Calculated properties

[GGA-PBEsol] hydroxylated (101) face of α-cristobalite SiO2 with 4.9 OH nm⁻² present as single silanols, band of the antisymmetric C-H stretch of CH3 bonded to O (6 modes per cell) at the reacting site before the step O-Hf(OMe)3* + H2O → O-Hf(OH)(OMe)2* + MeOH (earlier: Hf(OMe)4 monomer binds at O-H and loses OMe as MeOH), 1.6 nm² surface cell (remark: not checked against measurements; rough, from few k-points): per-cell infrared absorption intensity summed over x and y in the surface plane = 97 km/mol
[GGA-PBEsol] clean Si(001)-2×1, band of the rock of GeH2 bonded to Ge (mixed with the wag of H bonded to Ge and Si; rock of GeH2 bonded to two Ge; one mode per cell) at the reacting site after the step Ge2H6(g) → Ge2H5* + H* (at the two atoms of one dimer (bare Si and bare Ge)), 2.4 nm² cell (remark: not checked against measurements; the product may have lower forms): infrared band strength per cell for out-of-plane polarisation = 0.4 km/mol
[GGA-PBEsol] β-Si3N4(10-10) surface terminated with 4.5 NH2 and 4.5 NH per nm², band of the symmetric N-H stretch of weakly hydrogen-bonded NH2 bonded to Si (one mode per cell) at the reacting site after the step N-H* + Hf(NMe2)4 → N-Hf(NMe2)3* + HNMe2, 1.3 nm² surface cell (remark: not checked against measurements; the product may have lower forms; rough, from few k-points): per-cell infrared absorption intensity summed over x and y in the surface plane = 160 km/mol
[GGA-PBEsol] amorphous InGaZnO4 with 6.9 OH per nm², band of the O-H stretch of hydrogen-bonded OH bonded to two Zn (one mode per cell) at the reacting site after the step O-HfCl3* + H2O → O-HfCl2(OH)* + HCl (earlier: HfCl4 binds at O-H and loses Cl as HCl), 1.2 nm² cell (remark: not checked against measurements; one small patch, and a learned potential made the glass; other bonds also changed, which the equation doesn't show; the product may have lower forms): infrared band strength per cell for out-of-plane polarisation = 38 km/mol